First-principles data

Formula & Case & Functional & Remark & Number of unpaired electrons (nα − nβ) at r = 0.35 Å & Number of unpaired electrons (nα − nβ) at r = 0.4 Å & Number of unpaired electrons (nα − nβ) at r = 1 Å & Number of unpaired electrons (nα − nβ) at r = 1.1 Å & Number of unpaired electrons (nα − nβ) at r = 1.4 Å & Number of unpaired electrons (nα − nβ) at r = 1.5 Å \\
\hline
pair of neutral Zn and Mo atoms in vacuum & lowest unrestricted SCF solution located & scalar-relativistic Hartree-Fock & unlike r2SCAN's & 2 & 2 & 4 & 4 & 6 & 6 \\